TiSO in Cmmm, #65 | PBEsol (remark: doubtful: the cell and its end members may not have kept one structure) | energy of mixing from TiO2 and TiS2 in the P42/mnm structure 83.78 meV/atom